Calculated properties

When a two-dimensional structure of HgGeSe$_2$ (two layers, parallel, Se over Se) is calculated with rev-vdW-DF2, the interlayer binding energy of the bilayer is 0.207 J/m^2.